Simulation summary

Within r2SCAN+U, the (010) face of AlCuBO₄ (space group Pnma) is found to have a surface energy of 0.9 J/m2.
The (2-1-16) surface of YGaF6 (space group R-3) was studied in r2SCAN+rVV10 (remark: perhaps lowered by a distortion), where its surface energy equals 0.8 J/m2.
The (101̄0) face of Y₃Ge₂ (space group R3̄) was studied in PBEsol, where its surface energy equals 1.2 J/m2.
The (001) face of Cu₂NiSr₃ (space group Cmcm) (spin-restricted) was studied in r2SCAN, where its surface energy equals 0.3 J/m2.